Simulation summary

| formula | symmetry | case | method | remark | result |
|---|---|---|---|---|---|
| rhombohedral ordered Sn0.25Si0.75 | R-3m, #166 | (0001) biaxial strain, ε = +3% | GGA-PBEsol | - | strain-induced change in total energy 20.51 meV atom⁻¹; avg. in-plane stress (+ = tension) 4.439 GPa |
| trigonal In3Ga3As4Bi2 | P3m1, #156 | - | r2SCAN meta-GGA | without LO-TO splitting | highest-frequency Γ mode without LO–TO splitting 248 1/cm |
| trigonal Ti3Ta3Al2C4 | P-3m1, #164 | - | optB88-vdW | - | cell volume per atom 13.0 Å3/atom |
| rhombohedral Ta2W4Ti | R-3m, #166 | - | HSE06 hybrid DFT | - | mean density of states in a window of roughly ±0.2 eV centred on E_F 0.776 states/eV per atom |